Pb4SSe2Te (R3m) / GGA-PBEsol / elastic constant C33: 74.60 GPa / elastic constant C44: 47.86 GPa / Poisson's ratio (Hill average): 0.263 / longitudinal speed of sound in a polycrystal: 3.348 km/s / transverse speed of sound in a polycrystal: 1.899 km/s / elastic Debye temperature: 205.0 K
MgYLa2O (P4/mmm) / GGA-PBEsol / elastic constant C33: 117.2 GPa / elastic constant C44: 39.61 GPa / Drude plasma energy (mean over directions): 4.242 eV / Drude plasma energy (in the basal plane): 4.302 eV / Drude plasma energy (along c): 4.119 eV / resistivity times mean free path, ρλ (mean over directions): 12.31 10⁻¹⁶ Ω m²
cobalt niobium silicide (Co2NbSi2) (I4/mmm, tetragonal) / GGA-PBEsol / elastic constant C33: 389.7 GPa / elastic constant C44: 107.7 GPa / Drude plasma energy (mean over directions): 4.259 eV / Drude plasma energy (in the basal plane): 3.541 eV / Drude plasma energy (along c): 5.417 eV / resistivity times mean free path, ρλ (mean over directions): 12.23 10⁻¹⁶ Ω m²
HfRuNiSi2 (I-4m2) / GGA-PBEsol / elastic constant C33: 349.5 GPa / elastic constant C44: 93.10 GPa / Poisson's ratio (Hill average): 0.297 / longitudinal speed of sound in a polycrystal: 5.960 km/s / transverse speed of sound in a polycrystal: 3.203 km/s / elastic Debye temperature: 440.5 K
titanium tantalum vanadium carbide (Ti2TaVC4) (R-3m, rhombohedral) / GGA-PBEsol / elastic constant C33: 541.1 GPa / elastic constant C44: 230.5 GPa / Poisson's ratio (Hill average): 0.210 / longitudinal speed of sound in a polycrystal: 8.601 km/s / transverse speed of sound in a polycrystal: 5.213 km/s / elastic Debye temperature: 799.6 K
intermetallic RhPt3Zn4 (P4/mmm, tetragonal) / GGA-PBEsol / elastic constant C33: 238.2 GPa / elastic constant C44: 104.3 GPa / Poisson's ratio (Hill average): 0.371 / longitudinal speed of sound in a polycrystal: 4.420 km/s / transverse speed of sound in a polycrystal: 2.001 km/s / elastic Debye temperature: 280.9 K
PtNiCuAl3 (P3m1) / HSE / elastic constant C33: 315.4 GPa / elastic constant C44: 57.28 GPa / Poisson's ratio (Hill average): 0.322 / longitudinal speed of sound in a polycrystal: 5.474 km/s / transverse speed of sound in a polycrystal: 2.804 km/s / elastic Debye temperature: 396.4 K
hafnium zirconium nitride (HfZr2N3) (P-6m2, hexagonal) / GGA-PBEsol / elastic constant C33: 550.4 GPa / elastic constant C44: 127.3 GPa / Poisson's ratio (Hill average): 0.249 / longitudinal speed of sound in a polycrystal: 7.121 km/s / transverse speed of sound in a polycrystal: 4.114 km/s / elastic Debye temperature: 599.6 K
Co5SbTe2 (I4/mmm, tetragonal) / rVV10 / elastic constant C33: 57.79 GPa / elastic constant C44: 18.60 GPa / Poisson's ratio (Hill average): 0.249
intermetallic Ta3Mn2 (R-3m, rhombohedral) / GGA-PBEsol / elastic constant C33: 323.8 GPa / elastic constant C44: 108.0 GPa / Poisson's ratio (Hill average): 0.334 / longitudinal speed of sound in a polycrystal: 4.918 km/s / transverse speed of sound in a polycrystal: 2.458 km/s / elastic Debye temperature: 334.7 K
Pb3SiO6 (R-3, rhombohedral) / GGA-PBEsol / elastic constant C33: 252.7 GPa / elastic constant C44: 53.84 GPa / Poisson's ratio (Hill average): 0.336 / longitudinal speed of sound in a polycrystal: 4.476 km/s / transverse speed of sound in a polycrystal: 2.225 km/s / elastic Debye temperature: 320.3 K
barium aluminum gallium silicide (BaAlGa2Si) (I4mm, tetragonal) / HSE / elastic constant C33: 113.4 GPa / elastic constant C44: 52.54 GPa / highest zone-centre vibration of the computed cell: 359.9 cm⁻¹ / energy of mixing from BaGa3Si and BaAl3Si in the I4mm structure: 2.893 meV/atom / Poisson's ratio (Hill average): 0.256 / longitudinal speed of sound in a polycrystal: 4.559 km/s
lanthanum iridium antimonide (LaIrSb) (I4_1md, tetragonal) / GGA-PBEsol / elastic constant C33: 183.6 GPa / elastic constant C44: 37.11 GPa / Drude plasma energy (mean over directions): 2.676 eV / Drude plasma energy (in the basal plane): 2.954 eV / Drude plasma energy (along c): 2.007 eV / resistivity times mean free path, ρλ (mean over directions): 27.41 10⁻¹⁶ Ω m²
TaPdGe (P63mc) / GGA-PBEsol / elastic constant C33: 230.9 GPa / elastic constant C44: 55.62 GPa / Drude plasma energy (mean over directions): 2.812 eV / Drude plasma energy (in the basal plane): 2.379 eV / Drude plasma energy (along c): 3.522 eV / resistivity times mean free path, ρλ (mean over directions): 18.81 10⁻¹⁶ Ω m²
MgCdGe2As4 (I-4, tetragonal) / GGA-PBEsol / elastic constant C33: 73.92 GPa / elastic constant C44: 36.82 GPa / Poisson's ratio (Hill average): 0.303 / longitudinal speed of sound in a polycrystal: 4.397 km/s / transverse speed of sound in a polycrystal: 2.339 km/s / elastic Debye temperature: 267.0 K
strontium ruthenium nickel silicide (SrRuNiSi2) (I-4m2, tetragonal) / GGA-PBEsol / elastic constant C33: 103.7 GPa / elastic constant C44: 84.67 GPa / Drude plasma energy (mean over directions): 3.942 eV / Drude plasma energy (in the basal plane): 3.649 eV / Drude plasma energy (along c): 4.471 eV / resistivity times mean free path, ρλ (mean over directions): 17.32 10⁻¹⁶ Ω m²